Simulation summary

With r²SCAN+rVV10, we obtain for a film of Pd(001) on baddeleyite-type HfO2(−111) (remark: this method failed a lab check: a work of adhesion's change between two substrates) an interfacial cleavage energy of 1.36 J/m², a work of adhesion (capped at twice the metal surface energy) of 1.36 J/m² and a wetting angle θ of 110 °.